First-principles data

* Hf2Zr2Al3 (P6/mmm): SCAN E_form -0.5 eV/atom
* CaAuZn2Si (I4mm), uniaxially strained by -1.2% along [100]: DFT-PBEsol electronic density of states near the Fermi level (within about 0.2 eV) 0.320 states/eV per atom, strain energy Es 0.956 meV atom⁻¹, uniaxial tensile stress (negative in compression) -1.264 GPa
* LaPbSbO6 (P312), pressurized to 5 GPa: evGW0@PBEsol computed smallest direct gap 4.170 eV
* CdZnSSe (P-6m2): DFT-HSE06 crystal density 6.046 g cm⁻³, average nearest-neighbour interatomic distance 2.674 angstrom, lattice parameter a 3.807 angstrom, c 12.64 angstrom, ⟨dNN⟩ (Zn site, 6-fold coordination) 2.641 angstrom
* V6PtCd (Pm-3), constrained to the V6PtIn lattice: r²SCAN+D3(BJ) computed band gap 0.0 eV
* Sr2GeI6 (R-3m): PET-OMAD-S+D3(BJ) (machine-learned potential) (remark: without LO-TO splitting) maximum zone-center phonon frequency (no LO-TO splitting) 177 cm^-1
* ordered In0.5Al0.5P0.25Sb0.75 (R3m), -2% (0001) biaxial strain: LAK electronic density of states near the Fermi level (within about 0.2 eV) 0.027 states/eV per atom
* HfRhP (P-62m), on the lattice of TaRhP: DFT-r2SCAN ρ(300 K) 144 micro-ohm cm